compound & space group & theory & result \\
\hline
LaWN3 (lanthanum tungsten nitride) & Amm2 & r²SCAN & interband part of Im ε(ω) at a photon energy of 3 eV 6.7; interband part of Im ε(ω) at a photon energy of 5 eV 8.4 \\
UPd2Si2 & I4/mmm & r²SCAN & interband part of Im ε(ω) at a photon energy of 3 eV 9.1; interband part of Im ε(ω) at a photon energy of 5 eV 9.1 \\
CuAsSe & Pnma & r²SCAN & interband part of Im ε(ω) at a photon energy of 0.5 eV 7.0; interband part of Im ε(ω) at a photon energy of 0.75 eV 9.4; interband part of Im ε(ω) at a photon energy of 1 eV 12; interband part of Im ε(ω) at a photon energy of 1.25 eV 9.8; interband part of Im ε(ω) at a photon energy of 1.5 eV 8.3; interband part of Im ε(ω) at a photon energy of 2 eV 11 \\
InSc6As2Te3 & C2/m & r²SCAN & interband part of Im ε(ω) at a photon energy of 0.5 eV 25; interband part of Im ε(ω) at a photon energy of 0.75 eV 18; interband part of Im ε(ω) at a photon energy of 1 eV 16; interband part of Im ε(ω) at a photon energy of 1.25 eV 16; interband part of Im ε(ω) at a photon energy of 1.5 eV 13; interband part of Im ε(ω) at a photon energy of 2 eV 9.1 \\
SrNiIrB2 & I-4m2 & r²SCAN & interband part of Im ε(ω) at a photon energy of 0.5 eV 24; interband part of Im ε(ω) at a photon energy of 0.75 eV 27; interband part of Im ε(ω) at a photon energy of 1 eV 18; interband part of Im ε(ω) at a photon energy of 1.25 eV 14; interband part of Im ε(ω) at a photon energy of 1.5 eV 15; interband part of Im ε(ω) at a photon energy of 2 eV 15 \\
PtZrSi2 & Cmcm & r²SCAN & interband part of Im ε(ω) at a photon energy of 3 eV 14; interband part of Im ε(ω) at a photon energy of 5 eV 9.6 \\
Rh3La3Te4 & I-43d & r²SCAN & interband part of Im ε(ω) at a photon energy of 3 eV 11; interband part of Im ε(ω) at a photon energy of 5 eV 9.3 \\
MgCoAl3 & Pnma & r²SCAN & interband part of Im ε(ω) at a photon energy of 0.5 eV 75; interband part of Im ε(ω) at a photon energy of 0.75 eV 56; interband part of Im ε(ω) at a photon energy of 1 eV 53; interband part of Im ε(ω) at a photon energy of 1.25 eV 35; interband part of Im ε(ω) at a photon energy of 1.5 eV 26; interband part of Im ε(ω) at a photon energy of 2 eV 23 \\
Zr3Hf7 & Immm & r²SCAN & interband part of Im ε(ω) at a photon energy of 3 eV 16; interband part of Im ε(ω) at a photon energy of 5 eV 7.7 \\
Ga2RhLa & P21/m & r²SCAN & interband part of Im ε(ω) at a photon energy of 3 eV 13; interband part of Im ε(ω) at a photon energy of 5 eV 8.3 \\
Ga3Ir4Sr2Ge & P-4m2 & r²SCAN & interband part of Im ε(ω) at a photon energy of 0.5 eV 48; interband part of Im ε(ω) at a photon energy of 0.75 eV 31; interband part of Im ε(ω) at a photon energy of 1 eV 22; interband part of Im ε(ω) at a photon energy of 1.25 eV 25; interband part of Im ε(ω) at a photon energy of 1.5 eV 29; interband part of Im ε(ω) at a photon energy of 2 eV 23 \\
PdScBa & P4/nmm & r²SCAN & interband part of Im ε(ω) at a photon energy of 3 eV 5.3; interband part of Im ε(ω) at a photon energy of 5 eV 4.9 \\
MoMn4Ga & F-43m & r²SCAN & interband part of Im ε(ω) at a photon energy of 3 eV 21; interband part of Im ε(ω) at a photon energy of 5 eV 11 \\
In3AuK & I4mm & r²SCAN & interband part of Im ε(ω) at a photon energy of 3 eV 9.8; interband part of Im ε(ω) at a photon energy of 5 eV 3.4 \\
Pd12AgBi3 & P4/mmm & r²SCAN & interband part of Im ε(ω) at a photon energy of 0.5 eV 55; interband part of Im ε(ω) at a photon energy of 0.75 eV 65; interband part of Im ε(ω) at a photon energy of 1 eV 54; interband part of Im ε(ω) at a photon energy of 1.25 eV 49; interband part of Im ε(ω) at a photon energy of 1.5 eV 42; interband part of Im ε(ω) at a photon energy of 2 eV 35 \\
La2Pd4Ga3 & Cmce & r²SCAN & interband part of Im ε(ω) at a photon energy of 0.5 eV 91; interband part of Im ε(ω) at a photon energy of 0.75 eV 52; interband part of Im ε(ω) at a photon energy of 1 eV 41; interband part of Im ε(ω) at a photon energy of 1.25 eV 28; interband part of Im ε(ω) at a photon energy of 1.5 eV 24; interband part of Im ε(ω) at a photon energy of 2 eV 16 \\
AlPdMg & Pnma & r²SCAN & interband part of Im ε(ω) at a photon energy of 0.5 eV 88; interband part of Im ε(ω) at a photon energy of 0.75 eV 68; interband part of Im ε(ω) at a photon energy of 1 eV 36; interband part of Im ε(ω) at a photon energy of 1.25 eV 26; interband part of Im ε(ω) at a photon energy of 1.5 eV 21; interband part of Im ε(ω) at a photon energy of 2 eV 13 \\
Sn2Ni7GeAs2 & I4/mmm & r²SCAN & interband part of Im ε(ω) at a photon energy of 0.5 eV 58; interband part of Im ε(ω) at a photon energy of 0.75 eV 71; interband part of Im ε(ω) at a photon energy of 1 eV 49; interband part of Im ε(ω) at a photon energy of 1.25 eV 50; interband part of Im ε(ω) at a photon energy of 1.5 eV 34; interband part of Im ε(ω) at a photon energy of 2 eV 23 \\
Ga5IrLa & P4/mmm & r²SCAN & interband part of Im ε(ω) at a photon energy of 3 eV 15; interband part of Im ε(ω) at a photon energy of 5 eV 8.7 \\
AlB2-type TiU2 & - & r²SCAN & interband part of Im ε(ω) at a photon energy of 3 eV 24; interband part of Im ε(ω) at a photon energy of 5 eV 15 \\
SnIrHo & P-62m & r²SCAN & interband part of Im ε(ω) at a photon energy of 3 eV 17; interband part of Im ε(ω) at a photon energy of 5 eV 10 \\
Zn2ZrSc3 & P4/mmm & r²SCAN & interband part of Im ε(ω) at a photon energy of 3 eV 12; interband part of Im ε(ω) at a photon energy of 5 eV 5.3 \\
Y6Si2SbTe3 & C2/m & r²SCAN+rVV10 & interband part of Im ε(ω) at a photon energy of 3 eV 8.7; interband part of Im ε(ω) at a photon energy of 5 eV 10 \\
In5Rh6Zr & Cmmm & r²SCAN & interband part of Im ε(ω) at a photon energy of 3 eV 13; interband part of Im ε(ω) at a photon energy of 5 eV 8.9 \\